## non-crystalline HfO2 with 6.7 surface OH groups per square nanometer, reaction HfCl4 → HfCl3* + Cl* at a full inhibitor layer of 1,3-dimethylimidazol-2-ylidene (bound by IMe + H* → C5H9N2*; 0.8 per nm²), 1.19 nm² periodic slab model
r²SCAN+rVV10 results
remark: not checked against measurements; in the adsorbed product the ligand only bridges to the surface; one patch of a glass that a learned potential made
ΔE, separated reactants → adsorbed products: -3.04 eV

## a-Al2O3 with 7.2 F/nm², reaction F* + HfCl4 → Cl* + HfFCl3, at a gas pressure of 10 Pa, in a 1.11 nm² simulation cell
transition-state theory on HSE06-D3(BJ)//r²SCAN+rVV10 results
remark: not checked against measurements; one patch of a glass that a learned potential made; other bonds change too; the slab has a lower form
log10 k in s⁻¹ for the product desorption step at 250 °C: 3.0

## methylated a-SiO2 representing SiOCH, with surface densities of 2.8 nm⁻² for Si-CH3 and 1.4 nm⁻² for OH, bis(ethylcyclopentadienyl)ruthenium adsorbed on a full inhibitor layer of (3-aminopropyl)triethoxysilane (bound by APTES + H* → SiC7H18NO2* + C2H6O; 0.7 per nm²), 1.45 nm² periodic slab model
transition-state theory on rev-vdW-DF2//r²SCAN+rVV10 results
remark: not checked against measurements; one patch of a glass that a learned potential made; the slab may have a lower form; with estimated vibrations
activation energy of non-dissociative desorption at 250 °C (Arrhenius): 0.64 eV
log10 of the first-order rate constant for molecular desorption in s⁻¹ at 150 °C: 10.6
log10 of the first-order rate constant for molecular desorption in s⁻¹ at 250 °C: 12.1
log10 of the first-order rate constant for molecular desorption in s⁻¹ at 350 °C: 13.1

## clean TiN(100) surface, reaction [C4H3S]* + Mo(CO)6 → [C4H3S]Mo(CO)5* + CO at a full inhibitor layer of thiophene (bound by thiophene → C4H3S* + ½ H2; 3.9 per nm²), less one molecule per cell,, 1.78 nm² periodic slab model
rev-vdW-DF2//r²SCAN+rVV10 results
remark: not checked against measurements; from a constrained structure, not a true saddle
E_TS relative to the separated reactants: 1.10 eV
E_a from the adsorbed state: 1.87 eV